{"formula": "hexagonal Ba3SrGa4Si4", "sg": "P-6m2, #187", "xc": "r2SCAN+rVV10", "remark": "doubtful: it includes the strain energy of another functional's geometry", "energy of mixing from SrGaSi and BaGaSi in the P-6m2 structure [meV/atom]": 7.249}